Calculated properties

Crystal  Symmetry  Case  Functional  Remark  Result
NaLaRu2O6  P4/mmm, No. 123  -  optB88-vdW  doubtful: it includes the strain energy of another functional's geometry  formation enthalpy -2.00 eV per atom
LaSb2  Cmce, No. 64  with the lattice vectors of LaBi2  PBEsol  -  mean NN distance 3.133 angstrom; average distance from the Sb site to its first coordination shell 3.482 angstrom
WMoN2  P3m1, No. 156  -  PET-OMAD-S (machine-learned potential)  -  atomic volume 9.9 Å3/atom
Hf4Zr2CS5  Cm, No. 8  -  PBEsol  -  formation enthalpy -1.43 eV per atom
Cd2Zn3S3Te2  R3m, No. 160  +1% isotropic strain within the (11-20) plane  PBEsol  -  strain energy 1.125 meV/atom; mean biaxial stress (tension positive) 0.896 GPa
Ta2Nb3As5  C2/m, No. 12  -  PBEsol  -  formation enthalpy -0.27 eV per atom
GaAl2N2As  Imm2  -  PBE  -  formation enthalpy -0.64 eV per atom
CdP4  P21/c, No. 14  -  PBEsol  -  bulk modulus 65 GPa
InGa2Sb3  I-4m2, No. 119  -  PBEsol  doubtful  elastic tensor component C44 28.28 GPa; Poisson's ratio (Hill) 0.305; Vickers hardness HV from an empirical formula 3.254 GPa; longitudinal acoustic velocity (polycrystalline average) 3.702 km/s; aggregate shear-wave velocity VS 1.961 km/s; θD from the mean sound velocity 208.6 K
WMoC  P3m1, No. 156  -1.5% uniaxial deformation along [1-100]  LDA  -  N(E) within ~0.2 eV of EF 0.468 states/eV per atom; average vF 6.583 10⁵ m/s
HfSTe  -  2D sheet  HSE06  -  calculated bandgap 0.40 eV
TaVO5  Pm, No. 6  -  LDA  -  calculated Eg^dir 1.248 eV
CdZn2In2O6  R3m, No. 160  -  SevenNet-l3i5 (machine-learned potential)  -  frequency of the lowest Γ-point optical mode (negative values denote imaginary frequencies) 42.98 cm-1
MgPbSSe  R3m, No. 160  -  r²SCAN+SOC  -  electron band mass 0.33 m_e
MgCu2ZrO4  P-6m2, No. 187  -  PBE  -  calculated bandgap 0.00 eV
Ta2NbVO10  Pm, No. 6  -1.5% uniaxial deformation along [001]  PBE  -  calculated bandgap 1.52 eV